Mn2Cu3Au4 [C2/m, #12] was studied in r2SCAN, where its elastic constant (C44) equals 64.4 GPa, its elastic constant (C55) equals 37.6 GPa, its elastic constant (C66) equals 62.5 GPa, its elastic constant (C15) equals 17.6 GPa, its elastic constant (C25) equals 0.4 GPa and its elastic constant (C35) equals -15.8 GPa.

h-magnesium oxide [P63/mmc, #194] was studied in r2SCAN, where its elastic constant (C11) equals 195 GPa, its elastic constant (C12) equals 131 GPa, its elastic constant (C13) equals 78.8 GPa, its elastic constant (C33) equals 274 GPa and its elastic constant (C44) equals 122 GPa.